Simulation summary

| Compound | Case | Functional | Remark | Band shift ΔE in cation layer 7 (defective minus pristine, Fermi levels aligned) [eV] | Band shift ΔE in cation layer 8 (defective minus pristine, Fermi levels aligned) [eV] |
|---|---|---|---|---|---|
| short-circuited Pt(111)/wurtzite Al₀.₆₇Sc₀.₃₃N(0001)/Pt(111) capacitor | 8 cation planes thick, ordered alloy with zigzag chains of the rarer cation, fcc Pt strained to fit the film, abrupt single-domain model, polarized from bottom to top, with one added H atom in the layer of cation plane 4 from the bottom, one per 55 Å², neutral cell, planes counted from the interface that the polarization points away from | r2SCAN+rVV10 | not checked against measurements | -0.27 | -0.12 |